First-principles data

1. 2H delafossite copper aluminum oxide, (101̄0) face, t_film = 7.4 Å: r2SCAN+D3(BJ) electron affinity 3.08 eV
2. Hf₄SnSe₉Te (space group Cm), freestanding sheet, 1-layer: HSE06+D3 electron affinity 5.15 eV
3. Cd₄HgS₄Te (space group Cm), (010) face, t_film = 8.4 Å: r2SCAN+rVV10 electron affinity 4.19 eV
4. Hf₂Ti₂SnS₁₀, Te_{S} (next to 1 Sn and 2 Ti) in a sheet, site fraction 1/30: TM electron affinity 5.54 eV
5. ordered In₀.₅Al₀.₅S (space group C2), (100) face, t_film = 15.0 Å: HSEsol electron affinity 3.32 eV
6. BaGaGeH (space group P3m1), (112̄0) face, t_film = 8.6 Å: r²SCAN electron affinity 2.99 eV
7. Pb₂TaRuO₆ (space group R3̄), (112̄0) face, t_film = 5.6 Å: HSE electron affinity 3.08 eV
8. ordered FrBr₀.₄I₀.₆ (space group C2/m), (110) face, t_film = 20.3 Å: r²SCAN electron affinity 1.49 eV
9. La₃NPBi (space group P2₁/m), (001) face, t_film = 9.3 Å: r²SCAN electron affinity 2.62 eV
10. LiBeN (space group P21/c), (001) surface, 9.4 Å film: PBEsol+D3(BJ) electron affinity 3.45 eV
11. NaCd₄As₃ (space group R3̄m), (112̄0) face, t_film = 4.4 Å: GGA-PBEsol electron affinity 3.91 eV
12. LiMnF₄ (space group P2₁/c), (110) face, t_film = 8.5 Å: GGA-PBEsol electron affinity 5.32 eV
13. PdSnS₄ (space group P2/m), freestanding sheet, 1-layer: rVV10 electron affinity 5.61 eV
14. HfSSe (space group C2/m), freestanding sheet, 5 ML: r2SCAN+D3(BJ) electron affinity 5.14 eV
15. Rh2O3 (space group Pbcn), (100) surface, 10.8 Å film: r2SCAN+SOC electron affinity 3.94 eV
16. Sn₂PtS₄Se₂, V_{Sn}⁰ (next to 3 S and 3 Se) in a sheet, 27 atoms per supercell: r²SCAN (remark: doubtful) electron affinity 5.43 eV
17. KP (space group P212121), (100) surface, 6.0 Å film: MS-PBEl electron affinity 1.48 eV
18. MoO2Cl2 (space group Cc), sheet, 1 layer: HSE electron affinity 5.70 eV
19. MgGaNO (space group Pca2₁), (100) face, t_film = 11.2 Å: HSE electron affinity 2.81 eV
20. ordered Cs₀.₂Rb₀.₈Br (space group I4/mmm), (110) face, t_film = 6.9 Å: mBEEF electron affinity 1.26 eV
21. Li₂TlCl₃, (010)-oriented film, ~8 Å thick, indexed on the ordered crystal's axes, outermost Tl replaced by Cs: r²SCAN electron affinity 1.32 eV
22. CaSn₂O₃ (space group Pnma), freestanding sheet, 2 ML: rVV10 electron affinity 3.23 eV
23. InGaS₃ (space group Cmc2₁), freestanding sheet, 2 ML: HLE17 electron affinity 5.98 eV
24. CsO₃Br (space group R3m), (112̄0) face, t_film = 16.1 Å: GGA-PBEsol electron affinity 2.51 eV
25. Cu₂GeS₃ (copper germanium sulfide) (space group Imm2), (100) face, t_film = 5.6 Å: N12 electron affinity 4.88 eV
26. IrPTe (space group Pbca), (001) face, t_film = 12.2 Å: TASK electron affinity 3.87 eV
27. ordered Zr₀.₅Ti₀.₅S₂ (space group P2/m), freestanding sheet, 1-layer: r2SCAN+D3(BJ) electron affinity 5.70 eV
28. Li₄SrBi₂ (space group R3̄m), (112̄0) face, t_film = 4.8 Å: r2SCAN+rVV10 electron affinity 2.58 eV
29. Ba₂ZnAsSb (space group P2₁/m), (010) face, t_film = 11.5 Å: HISS electron affinity 2.66 eV
30. Hf₂Zr₃Se₇Te₃ (space group Cm), freestanding sheet, 1-layer: r2SCAN+D3(BJ) electron affinity 4.98 eV
31. ZnSiO₃ (zinc metasilicate) (space group Pnma), (100) face, t_film = 9.8 Å: HSE electron affinity 3.00 eV
32. GaVO4 (space group C2/m), (001) surface, 12.4 Å film: r2SCAN+D3(BJ)-ATM electron affinity 4.84 eV